compound	symmetry	method	magnetic moment per atom [Bohr magnetons per atom]
monoclinic AsTeF	P2_1, no. 4	r2SCAN+rVV10	0.00
rhombohedral ZnRh2SnO6	R3, no. 146	r2SCAN+rVV10	0.00